Computed values

crystal & symmetry & system & theory & remark & result \\
\hline
hydroxylated hexagonal La2O3(0001), with 10.0 OH per nm² & - & O atom (in HO2; bonded to O, and to 3 La of the surface) of the adsorbed product of the step OH* + H2O2 → OOH* + H2O, coverage 0.83 per nm² & r2SCAN ΔSCF on r2SCAN+rVV10 geometries & its lab check passed, but had no case like this; one of several forms of this termination; the surface is metastable, as it has a lower form; the substrate's O line converged slowly; the product may have lower forms & initial-state term of ΔE$_{B}$(O 1s) relative to the substrate line 2.15 eV \\
HfO$_{2}$(001) (monoclinic, aminated, 3.8 bridging NH$_{2}$ + 3.8 bridging OH per nm²) & - & C atom (in C5HF6O2; bonded to O and 2 C; one of 2 alike) of reacted hexafluoroacetylacetone (enol) (split into C5HF6O2 (on Hf) and H (on O)), coverage 0.95 per nm² & HSE06 ΔSCF on r2SCAN+rVV10 geometries & not checked against measurements; the surface is metastable, as it has a lower form; other products may be lower; less sure, as electrons probably drifted into a level that the hole pulls down & core-level C 1s binding-energy shift (relative to C bonded to O and 2 C in gaseous Hhfac, a mean over 2 such atoms) -2.36 eV \\
surface reaction CH$_{2}$CHCH$_{2}$(a) → CH$_{2}$CCH$_{2}$(a) + H(a) on the Si termination of NiSi$_{2}$(111) in the presence of 2.6 preadsorbed Si atoms per nm² & - & 1.15 nm² cell & rev-vdW-DF2 & the surface itself rearranges & length of the breaking C-H bond in the transition state 1.42 Å; magnitude of the TS imaginary frequency with the slab atoms held fixed 1036 cm^-1; net adsorbate charge at the transition state from Bader analysis -1.15 e; ZPE correction to the forward barrier -0.22 eV \\
gas-phase dissociation W(CO)5(SMe2)⁺ → W(CO)5⁺ + Me2S & - & - & ωB97M-V//ωB97X-D3(BJ) & not checked against measurements; far from the other functionals & dissociation energy at 0 K 2.32 eV \\
TaSi$_{2}$ (tantalum disilicide) & #180 & free-standing 0.87 nm diameter [0001] nanowire, 27 atoms per repeat, as Ta9Si18 & RPBE on rescaled r2SCAN geometries & not checked against measurements; partly reconstructed from the ideal cut & energy per atom relative to the bulk crystal at 0 K 0.843 eV atom⁻¹; effective surface energy γ$_{eff}$ at 0 K (excess energy per nominal area) 2.00 J/m² \\
bromine-passivated Si(100)-2×1 surface with one bromine atom on each dimer atom & - & etch step (*Si)2(*SiBr)SiBr + H2O(g) → (*Si)2(*SiBr)Si(OH) + HBr(g) (H2O replacing Br), 1.18 nm² cell & r2SCAN+rVV10 & not checked against measurements & reactant adsorption energy (negative if bound) -0.31 eV; E(separated products) − E(separated reactants) 0.10 eV; reaction energy from separated reactants to adsorbed products -0.18 eV; desorption energy of the gas-phase product 0.29 eV \\
monoclinic zirconium(IV) oxide & #14 & hafnium–yttrium complex (HfZr–YZr), charge +1, spin 1, about C1 symmetry, nucleus: O with 2 Zr at 2.01 to 2.14 Å and 1 Y at 2.17 Å, 2.83 Å from the atom with the most spin & DD-PBE0 on HSE06 geometries & - & ¹⁷O A$_{iso}$ -3.50 MHz; uniaxial hyperfine constant b of the oxygen-17 nucleus (A∥ = a + 2b) -3.20 MHz; quadrupolar coupling constant χ of oxygen-17 -0.80 MHz; net unpaired spin inside the atomic Voronoi polyhedron 0.041 electrons \\
Si vacancy plus 3 H atoms near the interface of Si$_{4}$O$_{5}$N$_{2}$ on an Si(001) substrate & - & 3.4 Å into the Si from interface 1 & DFT-r2SCAN & one site in one model; a nearby site is lower; a lower state of another sort isn't counted; not checked against measurements & energy required to remove 3 H as free atoms, with the charge staying at +1 9.58 eV; energy required to remove 3 H as free atoms, with the charge staying at -1 9.39 eV; E$_{b}$ relative to 3 isolated H atoms (E$_{b}$ > 0 if bound), E$_{F}$ at the conduction band minimum of Si 9.39 eV \\
the reaction Si2H6* → 2 SiH3* on Si-terminated CoSi2(111) precovered with 0.7 iPr-dad per nm² & - & 1.49 nm² cell, iPr-dad: 1,4-diisopropyl-1,4-diazabutadiene & RPBE//rev-vdW-DF2 & the reactant is unbound in this method, so this means little & activation barrier relative to the adsorbed reactant 1.01 eV \\
InP (F-43m) with Ti on 3.12% of the In sites (6.1×10²⁰ cm⁻³) & - & periodic array of neutral dopants, at the undoped r2SCAN+rVV10 lattice, site symmetry -42m, no spin-orbit coupling & LAK on r2SCAN geometries & not checked against measurements; another form is close in energy, and other methods may prefer it; one dopant per cell can't show mixed charge states & free carriers per dopant in the host bands 0.00 \\
reactant complex for gas-phase abstraction from Ta(CH$_{3}$)$_{3}$Cl$_{2}$ by GeH$_{3}$ to give Ta(CH$_{3}$)$_{3}$Cl and GeH$_{3}$Cl & - & doublet & ωB97X-D3(BJ) & - & entropy difference ΔS vs. free reactants (298 K, 1 bar) -156.1 J/(mol K); Ta···Ge separation in the additional bonding contact between the reactants 2.84 Å; Ta-Ge Mayer bond order (extra bond between the reactants) 0.50; overall charge on the first reactant's atoms by Hirshfeld (stockholder) partitioning -0.10 e; net unpaired spin population on the atoms from the first reactant 0.51 \\
Be-substituted wurtzite ZnO (4 Be replacing Zn, 16 formula units) & - & one quasi-random cell, stress-free & DFT-PBEsol & not checked against measurements; the rock-salt cell is probably only metastable; the rock-salt cell is far from its ideal form; functionals give different forms of the rock-salt cell; the wurtzite cell's phonons weren't tested & energy relative to the rock-salt phase -301.3 meV per formula unit \\
OH-terminated anatase TiO$_{2}$(001) (4.7 terminal OH nm⁻²) & - & surface Ti atom (bonded to 5 O, and to S of the adsorbate; 1.6 Å below the adsorbate-free surface's top heavy atom) beside intact adsorbed HexSH, coverage 0.78 per nm² & HSE06 ΔSCF on r2SCAN+rVV10 geometries & its lab check passed, but had no case like this; the real surface's full reconstruction is left out; less sure for a transition metal in a compound & Ti 2p3/2 binding energy shift relative to the substrate peak -0.26 eV \\
Ca,W-codoped polar orthorhombic Hf$_{0.5}$Zr$_{0.5}$O$_{2}$ (Pca2₁) with 3.12% Ca and 3.12% W on the cation sites & - & stress-free, one quasi-random Hf15Zr15CaWO64 cell & DFT-HSE06 & not checked against measurements & computed E$_{g}$ (counting any defect levels) 4.1 eV \\
amorphous gallium-zinc oxide (5:1 Ga:Zn) & - & O atom (bonded to 3 Ga; 3.76 Å from the defect) at interstitial H (charge -1; as a hydroxyl; nearest metals Ga at 2.4 Å, Ga at 2.6 Å, Zn at 2.7 Å, Ga at 3.0 Å and Ga at 3.2 Å) & LAK on r2SCAN geometries & such values missed their lab check; a learned potential made the glass; metals trap two of the electrons; includes a lasting rearrangement of the glass & ¹⁷O C_Q -4.89 MHz \\
gaseous PhCOOH & - & name: benzoic acid & binary-encounter-Bethe (BEB) theory on G0W0 levels//ωB97X-D3(BJ) & not checked against measurements & total electron-impact ionization cross section Q$_{ion}$(70 eV) 18.4 Å²; total electron-impact ionization cross section Q$_{ion}$(100 eV) 18.2 Å²; total electron-impact ionization cross section Q$_{ion}$(200 eV) 14.8 Å²; total electron-impact ionization cross section Q$_{ion}$(500 eV) 8.85 Å²; total electron-impact ionization cross section Q$_{ion}$(1000 eV) 5.41 Å² \\
HfSiO$_{4}$ (hafnium(IV) silicate) & #141 & lanthanum–nitrogen complex (LaHf–NO), in its lowest form at each charge & DFT-r2SCAN & not checked against measurements & relaxation volume in charge state 0 20.0 Å3 \\
α-Al2O3 & R-3c & F on O's site next to Mg on Al's site, charge +1, spin 1/2, about C1 symmetry & DFT-HSE06 & HSE06, which gave the structure, may spread the hole too far & sum of Al atomic spin populations -0.02 electrons; sum of F atomic spin populations 0.00 electrons; sum of Mg atomic spin populations 0.01 electrons; sum of O atomic spin populations 1.01 electrons \\
adsorbed CH$_{3}$ on RhAl(110) (mixed Al/Rh termination, CH$_{2}$CHCH$_{2}$ precoverage 3.0 nm⁻²) & - & 1.01 nm² cell & optB88-vdW//rev-vdW-DF2 & the same calculation in rev-vdW-DF2 missed its lab check on clean surfaces & energy of adsorption (negative = exothermic) -1.84 eV; weakening of adsorption relative to the clean surface (positive if weaker) -0.01 eV \\
ordered Hf$_{0.5}$Zr$_{0.5}$O$_{2}$ & #7 & aluminum–fluorine complex (AlHf–FO), polar orthorhombic phase, Hf and Zr in alternate (001) planes, charge +1, spin 1/2, on the O site with 2 Hf and 1 Zr at a mean 2.11 Å, about C1 symmetry, nucleus: F with 1 Hf at 2.08 Å and 1 Zr at 2.21 Å, part of the defect, 2.61 Å from the atom with the most spin & DD-PBE0 on HSE06 geometries & a lower, rearranged state exists & a$_{iso}$(¹⁹F) 2.56 MHz; ¹⁹F dipolar hyperfine coupling T (A∥ = A$_{iso}$ + 2T) 13.0 MHz; net unpaired spin inside the atomic Voronoi polyhedron 0.004 electrons \\
low quartz (silicon(IV) oxide) & - & magnesium–sulfur complex (MgSi–SO), charge +1, spin 1/2, about C1 symmetry, nucleus: Si with 3 O at 1.59 to 1.61 Å and 1 S at 2.32 Å, 2.32 Å from the atom with the most spin & DD-PBE0 on HSE06 geometries & this charge is never the stable one & net unpaired spin inside the atomic Voronoi polyhedron 0.004 electrons \\
aqueous reaction HF + SiF3(C(SiH3)3) → SiF4 + SiH3(CH(SiH3)2) & - & undissociated molecules at 1 mol/L in pure water, no explicit solvent & DLPNO-CCSD(T)/CBS//B3LYP-D4 plus ωB97M-V/SMD solvation & checked against only a few measurements; the continuum hydrates HF too weakly & Gibbs free energy change for the reaction at 25 °C -100.3 kJ mol⁻¹ \\
Hf(NH$_{2}$)Br$_{4}$* → HfBr$_{4}$* + NH$_{2}$* on Hf/N-terminated HfN(100) & - & - & r2SCAN+rVV10//rev-vdW-DF2 & this method puts whole depositions too far uphill & ΔE of reaction with adsorbates at infinite separation 0.07 eV \\
Pt_Ni defect 5.0 Å beneath the Ni/Si-terminated (010) surface of NiSi & - & axes b < a < c & RPBE on rescaled rev-vdW-DF2 geometries & the same calculation in rev-vdW-DF2 missed its lab check on pure metals & substitution energy of Pt for Ni relative to solid Pt and ferromagnetic bulk Ni -0.26 eV \\